Simulation summary

formula  case  functional  remark  (2+/+) CTL below the CBM [eV]  (+/0) CTL below the CBM [eV]  (2+/+) CTL above the VBM [eV]  (+/0) CTL above the VBM [eV]
self-trapped holes (a peroxide at charge +2) in amorphous InGaZnO4 of low density (5.53 g/cm³)  on atoms within a few Å of an O site at the top of the valence band, originally bonded to Ga at 1.83 Å, Zn at 1.90 Å, Zn at 1.91 Å  HISS  a learned potential made the glass; not checked against measurements, and a related check on crystals missed; a single hole may be bound too weakly; one site in one model  2.20  2.77  1.38  0.81